Calculated properties

tetragonal AgCd$_{2}$AlSe$_{4}$ (I$\bar{4}$2m) was studied in DFT-PBEsol, where its computed band gap equals 0.7 eV.
orthorhombic Nb$_{11}$W (Immm) (-1.5% uniaxial strain along [010]) was studied in DFT-HSE06, where its computed band gap equals 0.0 eV.
rhombohedral Zr$_{2}$FeAl$_{3}$ (R$\bar{3}$m) (spins up-up-down-down) was studied in DFT-PBEsol, where its computed band gap equals 0.0 eV.
Y6Ag4AlGa (C2/m) (+2.4% biaxial strain in the (010) plane, other dimensions held) was studied in BEEF-vdW, where its computed band gap equals 0.0 eV.